DFT results

## Al<sub>5</sub>As<sub>3</sub>Sb<sub>2</sub>(010) slab (Cm, No. 8), film 4.2 angstroms in thickness
MS2 results
electron affinity: 3.64 eV

## AuB<sub>2</sub>Zr<sub>2</sub>(110) slab (Cmmm, No. 65), film 12.2 angstroms in thickness
HSE06 results
remark: doubtful: it includes the strain energy of another functional's geometry
specific surface energy: 2.63 J/m²

## GdIn (R-3m)
r2SCAN results
magnetic moment: 3.71 μB/atom

## Y7Pd2Se2 (Imm2)
r2SCAN results
mean density of states in a window of roughly ±0.4 eV centred on E<sub>F</sub>: 0.826 states/eV per atom

## AgCuGa<sub>2</sub>Se<sub>2</sub>Te<sub>2</sub> (C2, No. 5)
r2SCAN results
θ<sub>D</sub> from the mean sound velocity: 223.1 K

## TiPd2 (I4/mmm), Cu substituting for Ti, 1 in 9
r2SCAN results
mean density of states in a window of roughly ±0.4 eV centred on E<sub>F</sub>: 0.584 states/eV per atom

## Ga<sub>3</sub>InSb<sub>4</sub> (P3m1, No. 156), neutral gallium antisite on the indium site (Ga<sub>In</sub>), calculated in a cell of 32 atoms
r2SCAN results
average outward breathing displacement of the defect's nearest neighbours: -0.118 Å
largest displacement of a host atom: 0.145 Å

## molybdenum tetrachloride (C2/m, No. 12)
rVV10 results
bulk modulus B: 24 GPa

## Ir4CuGa3 (I4/mmm), neutral Ga-on-Cu antisite, 32-atom cell
r2SCAN results
average outward breathing displacement of the defect's nearest neighbours: -0.011 Å
largest displacement of a host atom: 0.054 Å

## Cr<sub>6</sub>P<sub>4</sub>Ti (P-6m2, No. 187)
PBEsol results
bulk modulus B: 237 GPa

## TaWCN (P-6m2)
PBEsol results
atomic volume: 10.5 Å3/atom

## IrPtZr<sub>4</sub>(101) slab (P4/mcc, No. 124), film 8.4 angstroms in thickness
r2SCAN results
mean density of states in a window of roughly ±0.2 eV centred on E<sub>F</sub>: 1.022 states/eV per atom

## Ag<sub>4</sub>EuIn<sub>8</sub> (C2/m, No. 12)
HSE06 results
mean density of states in a window of roughly ±0.4 eV centred on E<sub>F</sub>: 0.306 states/eV per atom
spin polarisation near the Fermi level: 0.48 %
max. atomic spin moment m<sub>s</sub>: 7.030 μ_B

## AlCa<sub>2</sub>Ga<sub>3</sub>(010) slab (Cm, No. 8), film 4.5 angstroms in thickness
r2SCAN results
work function Φ: 3.75 eV

## Co<sub>8</sub>Ti(100) slab (I4/mmm, No. 139), film 11.2 angstroms in thickness
r2SCAN results
remark: doubtful
magnetic moment: 1.42 μB/atom

## uranium oxysulfide(100) slab (P4/nmm, No. 129), film 7.5 angstroms in thickness
PBEsol results
specific surface energy: 1.01 J/m²